Calculated properties

With GGA-PBE, we obtain for the (001) surface of GeSiO4 (P21/c) (9.4 Å film) an E_vac − E_CBM of 4.5 eV.